{"formula": "Ag2H3C6O4SCl", "sg": "P21/c", "xc": "r2SCAN+rVV10", "bulk modulus B [GPa]": 24}
{"formula": "SrGaAsO", "sg": "P63mc", "xc": "r²SCAN", "bulk modulus B [GPa]": 65}
{"formula": "BaTiF6", "sg": "R-3m", "xc": "r²SCAN", "bulk modulus B [GPa]": 59}
{"formula": "GdCo2Ni2B", "sg": "Cmmm", "xc": "r²SCAN", "bulk modulus B [GPa]": 149}